{"formula": "Co3Ni5", "sg": "#65", "xc": "SOGGA", "DOS within ~0.4 eV of EF [states/eV per atom]": 1.245, "spin polarization P close to the Fermi level [%]": -70.92, "highest spin moment of any atom [Bohr magnetons]": 1.687}